* Pt3ZrTeSe7 [P3m1], pressure: 2 GPa: GFN1-xTB (tight binding) volume 20 Å^3/atom
* GeTeS4 [P2/m]: MS0 (remark: doubtful: it includes the strain energy of another functional's geometry) formation energy from the elements 0.0 eV/atom
* Hg2Be4Se3Te3 [P3m1]: rSCAN (remark: doubtful: the gap is so narrow that the bands may be inverted) harmonic mean of the directional hole effective masses 0.290 m₀
* TaMo6 [I4/mmm]: PET-MAD-S 1.6 (machine-learned potential) G_Hill 100.3 GPa, VRH Young's modulus 253.2 GPa, elastic stiffness coefficient c11 321.6 GPa, elastic stiffness coefficient c12 105.5 GPa, elastic stiffness coefficient c13 105.3 GPa, elastic stiffness coefficient c33 318.5 GPa
* In3Al2N4Sb [R3m], pressure: 3 GPa: HLE17 density of states within about 0.2 eV of the Fermi energy 0.093 states/eV per atom
* Co5CuAl4 [P4/mmm]: PET-OMat-S (machine-learned potential) elastic stiffness coefficient c44 138.9 GPa, VRH Poisson's ratio 0.261
* BaBiO3 [Pm-3m], at 1.5 GPa: HSE06 computed bandgap 0.0 eV
* Cs2InI5 [P4/mmm]: LDA volume 46 Å^3/atom